| Compound | Symmetry | Case | experimental value | Functional | Remark | Result |
|---|---|---|---|---|---|---|
| monoclinic HfO2 | P2_1/c, monoclinic | Co interstitial (Co_i), net spin 2 μB at charge +3 and 1 μB at charge +2 | - | HSE06 | - | transition level above valence band (+3/+2) 1.04 eV; transition level below conduction band (+3/+2) 4.68 eV |
| B-Nb2O5 | C2/c, monoclinic | Ta interstitial (Ta_i) | - | r2SCAN with HSE06 band edges | a lower state may be missing; spin-orbit coupling matters here, and is left out; less sure for a partly filled d or f shell; an unsure finite-size correction; the host's gap is unsure; the guest may have taken a host atom's site | transition level above valence band (+5/+3) 3.25 eV; transition level below conduction band (+5/+3) 0.81 eV |
| beta-Ga2O3 | C2/m, monoclinic | Co interstitial (Co_i) | - | DD-RSH-CAM | a lower state may be missing; less sure for a partly filled d or f shell; the host's gap may be too wide; this method missed its lab check | transition level above valence band (+3/+2) 2.35 eV; transition level below conduction band (+3/+2) 3.39 eV; transition level above valence band (+2/+1) 5.14 eV; transition level below conduction band (+2/+1) 0.60 eV |
| C | Fd-3m, cubic | substitutional Se (SeC) | - | G0W0 from r2SCAN + r2SCAN relaxation energies | an unsure finite-size correction; the host's gap may be too narrow; not converged with the cell's size; not checked against measurements | transition level above valence band (+2/+1) 3.16 eV |
| indium substituting for boron next to an adsorbed hydrogen atom in suspended monolayer h-BN | - | - | - | HSE06 | such values missed their lab check | transition level above valence band (+1/0) -0.17 eV; transition level relative to the vacuum level (+1/0) -6.73 eV; transition level above valence band (0/-1) 2.97 eV; transition level relative to the vacuum level (0/-1) -3.60 eV |
| wurtzite ZnO | - | As at the O position (AsO) | ZnO (P63mc): defect level above the valence band = 0.119 eV (for As, acceptor activation energy), defect level above the valence band = 0.18 eV (for As, acceptor, activation energy) | DD-RSH-CAM | the host's gap may be too wide; this method missed its lab check | transition level above valence band (+3/+1) 2.30 eV; transition level below conduction band (+3/+1) 1.64 eV; transition level above valence band (+1/0) 2.31 eV; transition level below conduction band (+1/0) 1.63 eV; transition level above valence band (0/-1) 2.93 eV; transition level below conduction band (0/-1) 1.01 eV |
| rutile SnO2 | P42/mnm | H on O's site | SnO2 (P42/mnm): defect level below the conduction band = 50 meV (for H, donor, activation energy, seen after H2 exposure), defect level below the conduction band = 50 meV (single crystal, for H, donor) | r2SCAN with HSE06 band edges + a hydrogenic model with r2SCAN's band mass | the host's gap may be too narrow; this method missed its lab check | transition level above valence band (+1/0) 2.83 eV; transition level below conduction band (+1/0) 0.02 eV |
| S-site N in free-standing 1T-SnS2 single layer | - | - | - | rev-vdW-DF2 | the same atoms are lower as another defect; such values missed their lab check | transition level above valence band (+2/+1) -0.36 eV; transition level below conduction band (+2/+1) 1.84 eV; transition level relative to the vacuum level (+2/+1) -7.30 eV; transition level above valence band (+1/0) 0.19 eV; transition level below conduction band (+1/0) 1.29 eV; transition level relative to the vacuum level (+1/0) -6.75 eV |
| β-Si3N4 | P63/m | Hf on Si's site, net spin 0 μB at charge 0 and 1 μB at charge -1 | - | HISS | this method missed its lab check | transition level above valence band (0/-1) 5.32 eV; transition level below conduction band (0/-1) 1.30 eV |
| an extra Cu atom in amorphous La2Si2O7 | - | mean over cells' lowest sites | - | HSE06 on r2SCAN geometries | not checked against measurements; a learned potential made the glass | transition level above valence band (+2/+1) 2.53 eV; transition level above valence band (+1/-1) 4.40 eV |
| CaF2 | Fm-3m | interstitial Ta | - | G0W0 from r2SCAN + r2SCAN relaxation energies | a lower state may be missing; spin-orbit coupling matters here, and is left out; less sure for a partly filled d or f shell; an unsure finite-size correction; the host's gap may be too narrow; not converged with the cell's size; not checked against measurements | transition level above valence band (+2/+1) 8.34 eV |
| isolated hafnium adatom on an unsupported 2H-WSe2 monolayer | - | - | - | r2SCAN+rVV10 | the same atoms are lower as another defect; such values missed their lab check | transition level above valence band (+1/0) 1.05 eV; transition level below conduction band (+1/0) 0.65 eV; transition level relative to the vacuum level (+1/0) -4.29 eV; transition level above valence band (0/-1) 1.93 eV; transition level below conduction band (0/-1) -0.23 eV; transition level relative to the vacuum level (0/-1) -3.42 eV |
| 3C-SiC | F-43m, cubic | Se at the C position (SeC) | - | HSE06 | a less sure level; may be too deep | transition level above valence band (+2/+1) 1.91 eV; transition level below conduction band (+2/+1) 0.32 eV; transition level above valence band (+1/0) 2.19 eV; transition level below conduction band (+1/0) 0.04 eV |
| W vacancy in freestanding monolayer 2H-WTe2 | - | - | - | r2SCAN+rVV10 | such values missed their lab check | transition level above valence band (+1/0) 0.03 eV; transition level below conduction band (+1/0) 1.14 eV; transition level relative to the vacuum level (+1/0) -4.85 eV; transition level above valence band (0/-1) 0.70 eV; transition level below conduction band (0/-1) 0.47 eV; transition level relative to the vacuum level (0/-1) -4.17 eV |
| Pt-site W in free-standing 1T-PtSe2 single layer | - | - | - | r2SCAN+rVV10 | such values missed their lab check | transition level above valence band (+1/0) 0.58 eV; transition level below conduction band (+1/0) 0.99 eV; transition level relative to the vacuum level (+1/0) -5.37 eV; transition level above valence band (0/-1) 1.40 eV; transition level below conduction band (0/-1) 0.17 eV; transition level relative to the vacuum level (0/-1) -4.55 eV |
| c-Si | - | substitutional W (WSi), net spin 2 μB at charge 0 and 1 μB at charge -1 | - | r²SCAN | one charge would lose its carrier to a band; this method missed its lab check | transition level above valence band (0/-1) 0.81 eV; transition level below conduction band (0/-1) -0.04 eV |